r2SCAN predicts that the (30-31) facet of BaHg6K (space group P-6m2, no. 187) has a surface energy γ of 0.4 J m-2.

r2SCAN+rVV10 gives β-K2SO4 (001) on cubic silicon (110) a work of interfacial separation of 0.430 J m-2, a shortest interatomic distance across the interface of 1.81 Å and an interface dipole of -3.29 eV.

r2SCAN predicts that Hf2InTc (space group Fm-3m, no. 225) has a weight gain in the first step of magnesium uptake of 21.3 %.

r2SCAN predicts that CuGa3P2Te2 (space group P-4m2, no. 115) has a net magnetic moment μ of 0.0 μB per atom.

r2SCAN+rVV10 gives cubic indium arsenide (110) on α-Li3N (10-10) a work of interfacial separation of 0.772 J m-2, a shortest interatomic distance across the interface of 2.19 Å and an interface dipole of 1.57 eV.

r2SCAN+rVV10 predicts that orthorhombic Pb2OClF (010) on tetragonal Ba2OTe (001) has a work of interfacial separation of 0.244 J m-2, a shortest interatomic distance across the interface of 3.33 Å and an interface dipole of 0.296 eV.

r2SCAN+rVV10 with HSE06 band edges predicts that a half-Heusler ThNiSn (110)/orthorhombic antimony selenide (100) junction has a barrier height for holes going from the film to the substrate of 0.788 eV and a barrier height for electrons going from the substrate to the film of -0.321 eV.

r2SCAN+rVV10 with HSE06 band edges gives a trigonal Cs2PtC2 (10-10)/tetragonal copper indium sulfide (103) junction a barrier height for holes going from the film to the substrate of 0.685 eV and a barrier height for electrons going from the substrate to the film of 1.01 eV.

r2SCAN gives the chromium/zinc selenide (110) contact an interface energy E_int of 1.57 J m-2.

r2SCAN+rVV10 predicts that lanthanum (111)/TiAl-terminated Ti3AlC (001) has a work of separation (WoS) of 2.13 J m-2, a work of adhesion Wad (at most 2γ_metal) of 1.70 J m-2, an equilibrium contact angle of 0 degrees and an interfacial separation of 2.60 Å.

r2SCAN+rVV10 with HSE06 band edges gives a tetragonal InGaAs2 (001) [zincblende (100)]/hexagonal scandium oxysulfide (0001) junction a barrier height for holes going from the film to the substrate of 1.86 eV and a barrier height for electrons going from the substrate to the film of -0.819 eV.

r2SCAN+rVV10 with HSE06 band edges gives P63mc ZnO(11-20) on Fm-3m CaO(100), fit 2 a barrier height for holes going from the film to the substrate of -0.555 eV and a barrier height for electrons going from the substrate to the film of -3.35 eV.

r2SCAN+rVV10 with HSE06 band edges predicts that an antiperovskite potassium auride oxide (110)/cubic strontium fluoride (110) junction has a barrier height for holes going from the film to the substrate of 4.36 eV and a barrier height for electrons going from the substrate to the film of -3.31 eV.

r2SCAN+rVV10 with HSE06 band edges gives an α-Pt2Si (101) contact to tetragonal tellurium dioxide (100) (remark: this method failed a lab check: a barrier's change between two metals on one substrate) an n-SBH of 1.87 eV and a p-SBH of 2.25 eV.

r2SCAN+rVV10 with HSE06 band edges gives a tetragonal barium trisulfide (101)/β-BaO2H2 (001) junction a barrier height for holes going from the film to the substrate of 2.24 eV and a barrier height for electrons going from the substrate to the film of -1.78 eV.

r2SCAN+rVV10 with HSE06 band edges gives a cubic cobalt disilicide (110) contact to monoclinic ScAl3N4 (010) [wurtzite (11-20)], lattice match 2 (remark: this method failed a lab check: a barrier's change between two metals on one substrate) an n-SBH of 2.23 eV and a p-SBH of 2.81 eV.